rev-vdW-DF2 predicts that the (100) surface plane of IrPtGe2 (space group Pmn2_1) (thickness t = 5.5 Å) has a work function Φ of 4.9 eV.
DFT (PBEsol) predicts that ordered Zn0.25Cd0.25Hg0.5S (space group P-42m) has a polycrystalline P-wave velocity of 3.740 km/s, a v_t (polycrystal) of 1.597 km/s and a Debye temperature Θ_D from the average sound velocity of 186.9 K.
DFT (PBEsol) gives In2Al3As2P3 (space group Cm) a mean P–neighbor distance (4 nearest neighbors) of 2.441 Å and a mean As–neighbor distance (4 nearest neighbors) of 2.525 Å.
DFT-LDA predicts that a 2D form of epsilon-GaTe (2L) (remark: doubtful) has an electron affinity χ of 4.0 eV.